H4MnO2F2 in C2/m was studied in rev-vdW-DF2, where its strong optical absorption onset E_onset at 10 μm⁻¹ equals 5.676 eV, its spectral reflectance at 589 nm equals 5.188 %, its n(589 nm) equals 1.590, its extinction coefficient at 589 nm equals 0.001, its n(193 nm) equals 1.765 and its extinction coefficient at 193 nm equals 0.190.

Within AK13, ScAg2SbS4 in P2/m, no. 10 is found to have a strong optical absorption onset E_onset at 10 μm⁻¹ of 1.766 eV, a spectral reflectance at 589 nm of 41.37 %, a n(589 nm) of 3.934, an extinction coefficient at 589 nm of 1.580, a n(193 nm) of 1.327 and an extinction coefficient at 193 nm of 1.444.

Within DFT-HSE06, Pb2ZnF6 (lead zinc fluoride) in I4/mmm, no. 139 (same cell size and shape as Ba2ZnF6) is found to have a strong optical absorption onset E_onset at 10 μm⁻¹ of 6.392 eV, a spectral reflectance at 589 nm of 6.518 %, a n(589 nm) of 1.686, an extinction coefficient at 589 nm of 0.000, a n(193 nm) of 2.443 and an extinction coefficient at 193 nm of 0.174.

BaZn2Si2O7 in Cmcm (+3% shear strain between [100] and [001]) was studied in DFT-HSE06, where its strong optical absorption onset E_onset at 10 μm⁻¹ equals 6.859 eV, its spectral reflectance at 589 nm equals 6.025 %, its n(589 nm) equals 1.651, its extinction coefficient at 589 nm equals 0.000, its n(193 nm) equals 1.897 and its extinction coefficient at 193 nm equals 0.102.

Within r2SCAN0, Ba3Ga3Si2SbO14 in P321, no. 150 is found to have a strong optical absorption onset E_onset at 10 μm⁻¹ of 7.191 eV, a spectral reflectance at 589 nm of 6.639 %, a n(589 nm) of 1.694, an extinction coefficient at 589 nm of 0.000, a n(193 nm) of 1.910 and an extinction coefficient at 193 nm of 0.000.

Within GAM, AgInOS in P21/c (on the lattice of AgGaOS) is found to have a strong optical absorption onset E_onset at 10 μm⁻¹ of 2.974 eV, a spectral reflectance at 589 nm of 19.21 %, a n(589 nm) of 2.526, an extinction coefficient at 589 nm of 0.271, a n(193 nm) of 1.877 and an extinction coefficient at 193 nm of 1.331.

Al2Se3 (aluminum selenide) in Pna21, no. 33 was studied in DFT-r2SCAN, where its strong optical absorption onset E_onset at 10 μm⁻¹ equals 2.798 eV, its spectral reflectance at 589 nm equals 25.86 %, its n(589 nm) equals 3.064, its n(193 nm) equals 2.387 and its extinction coefficient at 193 nm equals 2.193.

Zr2SOH2Br2 in Pm, no. 6 (sheared by +3.6% between the [100] and [010] axes) was studied in r2SCAN+D3(BJ), where its strong optical absorption onset E_onset at 10 μm⁻¹ equals 2.979 eV, its spectral reflectance at 589 nm equals 21.61 %, its n(589 nm) equals 2.737, its extinction coefficient at 589 nm equals 0.000, its n(193 nm) equals 2.131 and its extinction coefficient at 193 nm equals 1.756.

Within DFT-HSE06, CaCdMo2O8 (calcium cadmium molybdenum oxide) in I-4, no. 82 (same cell size and shape as SrCaMo2O8) is found to have a strong optical absorption onset E_onset at 10 μm⁻¹ of 5.106 eV, a spectral reflectance at 589 nm of 12.80 %, a n(589 nm) of 2.115, an extinction coefficient at 589 nm of 0.000, a n(193 nm) of 2.064 and an extinction coefficient at 193 nm of 1.169.

Within DFT-r2SCAN, CuPN2 in I-42d, no. 122 (under uniaxial strain of -1.6% in the [001] direction) is found to have a strong optical absorption onset E_onset at 10 μm⁻¹ of 3.522 eV, a spectral reflectance at 589 nm of 18.98 %, a n(589 nm) of 2.544, an extinction coefficient at 589 nm of 0.000, a n(193 nm) of 2.182 and an extinction coefficient at 193 nm of 0.988.

MgGa2HfN4 in P2/m (on the lattice of MgSc2HfN4) was studied in DFT-HSE06, where its strong optical absorption onset E_onset at 10 μm⁻¹ equals 3.728 eV, its spectral reflectance at 589 nm equals 22.64 %, its n(589 nm) equals 2.815, its extinction coefficient at 589 nm equals 0.000, its n(193 nm) equals 2.413 and its extinction coefficient at 193 nm equals 1.694.

Within DFT-r2SCAN, Li3AsO4 in P-43n, no. 218 ((001)-plane biaxial strain: +3%) is found to have a strong optical absorption onset E_onset at 10 μm⁻¹ of 5.552 eV, a spectral reflectance at 589 nm of 7.076 %, a n(589 nm) of 1.725, an extinction coefficient at 589 nm of 0.000, a n(193 nm) of 2.094 and an extinction coefficient at 193 nm of 0.329.